Simulation summary

formula & symmetry & method & average distance from Ta to its 6 nearest neighbors [Å] & average distance from Nb to its 6 nearest neighbors [Å] \\
\hline
ordered Ta$_{1.5}$Nb$_{0.5}$O$_5$ & No. 6 & GGA-PBEsol & 1.991 & 1.996 \\